crystal, space group, system, theory, remark, W_sep(with S) − W_sep(pure) per S atom for rigid cleavage [eV], maximum traction under rigid separation (estimated at the r2SCAN peak-traction opening) [GPa], "estimated change in peak cohesive stress (σ_max − σ_max,pure)/σ_max,pure at the r2SCAN peak-traction opening [%]"
Ir, Fm-3m, "cleavage through a sheet of S on Ir sites in the (111) plane, 3.91 S per nm² or 1 per 4 primitive cells of the plane, neutral cell, cut between atomic planes 2.22 Å apart", r2SCAN+rVV10 on r2SCAN geometries, not checked against measurements, -1.73, 35.3, -21.7